{"compound": "Sc2GaTiO6", "space_group": "P1", "method": "r2SCAN+U", "volume [Å³ per atom]": 11.1}